{"compound": "Fe2GeO5", "space_group": "Cmcm", "method": "HSE06", "calculated band gap E_g [eV]": 2.52}
{"compound": "silver mercury aluminum selenide (AgHg2AlSe4)", "space_group": "I-42m, No. 121", "system": "(100) facet, slab thickness = 9.0 Å", "method": "HSE06", "IP [eV]": 6.46}
{"compound": "SrAg3Ga2", "space_group": "P-1", "method": "r2SCAN", "electronic density of states near the Fermi level (within about 0.4 eV) [states/eV per atom]": 0.423}
{"compound": "zirconium niobium aluminum carbide (Zr3NbAl2C2)", "space_group": "P3m1, No. 156", "system": "neutral V_Al defect (next to 6 Al, 3 Nb and 3 Zr), 32-atom supercell", "method": "HSE06", "electronic density of states near the Fermi level (within about 0.4 eV) [states/eV per atom]": 0.355}